Calculated properties

* ordered Zr0.5Ti0.5Si(110) surface (Pmn21), d_slab = 9.7 Å: LDA work function 4.14 eV
* VW3 (Cmmm), (010) surface, 4.4 Å film: r2SCAN+SOC work function 4.74 eV